α-cristobalite SiO2(101) with 4.9 single silanols per nm², etch step (*O)2(*S)SiF + H(g) → (*O)2SiHF + *S• (H• breaking the Si-S back bond, from the Si side; S in place of one of the site's O neighbours), 1.63 nm² cell | r2SCAN+rVV10 (remark: charges from the smooth valence density) | Bader charge of the reacting Si atom at the transition state: 3.06 e | Bader charge of the reacting S atom at the transition state: -0.83 e | Bader charge of the reacting H atom at the transition state: -0.47 e